Simulation summary

Q: What does DFT (r2SCAN) give for CaPdGa [P21/c]?
A: The E_form is -0.78 eV/atom.

Task: estimate the DFT (PBEsol) result for CsNa2TaSe4 [I-42m, no. 121].
Answer: E_form -0.99 eV/atom

Q: What does N12 give for Ag2SbAsSe4 [Imma, no. 74]?
A: The E_form is -0.06 eV/atom.

Q: What does DFT (PBEsol) give for CrHg3 [I4/mmm, no. 139] (remark: not the ground state)?
A: The E_form is 0.32 eV/atom.

Task: estimate the vdW-DF-cx result for YScC3N6 [Cm, no. 8] (remark: doubtful: it includes the strain energy of another functional's geometry).
Answer: E_form -0.88 eV/atom

Q: What does RPA@r2SCAN give for NbAg3 [Fm-3m, no. 225]?
A: The E_form is 0.36 eV/atom.

Q: What does DFT (PBEsol) give for Ta4W3Ru [C2/m, no. 12]?
A: The E_form is -0.20 eV/atom.

Task: estimate the mBEEF result for V2Rh2In [I4/mmm] (remark: doubtful: it includes the strain energy of another functional's geometry).
Answer: E_form -0.46 eV/atom

Q: What does PBEsol+D3(BJ) give for Ba2ZnO3 [P-3m1]?
A: The E_form is -2.03 eV/atom.

Task: estimate the PBE+U result for Li6Mn5SbO12 [C2/m, no. 12].
Answer: E_form -2.12 eV/atom

Task: estimate the DFT (PBEsol) result for Pb2Se3 [C2/c, no. 15].
Answer: E_form -0.35 eV/atom

Q: What does PET-OMat-S (machine-learned potential) give for Ti2Al7 [Fmmm, no. 69]?
A: The E_form is -0.20 eV/atom.

In experiments on HfN (Fm-3m), the formation enthalpy is -88.2 kcal/mol (B1, 298 K).
Q: What does RPA@r2SCAN give for rock-salt HfN [Fm-3m]?
A: The E_form is -1.77 eV/atom.

Task: estimate the MS1 result for Ba3ZnO4 [Amm2].
Answer: E_form -2.22 eV/atom

Q: What does DFT (PBEsol) give for GaAlNSb [Cm, no. 8] (Cm-ordered, unlike-pair fraction 50%)?
A: The E_form is -0.25 eV/atom.

Task: estimate the N12 result for IrCuO4 [Cmmm] (remark: doubtful).
Answer: E_form -0.53 eV/atom